compound; symmetry; system; functional; remark; result
trigonal GaIn7Te3Se5; P3m1; arsenic substitutional on selenium (site 2 of 5), site fraction 1/15; rMS-RPBEl; doubtful: the moment doesn't fit the electron count, so bands are partly filled on this k-mesh; "total spin magnetic moment of the cell 0.556 Bohr magnetons; largest atomic spin magnetic moment 0.081 Bohr magnetons"
trigonal Fe2ZrBa3O9; P-3m1; calcium substitutional on barium (site 2 of 2), site fraction 1/9; hybrid DFT (HSE06); -; total spin magnetic moment of the cell 24 Bohr magnetons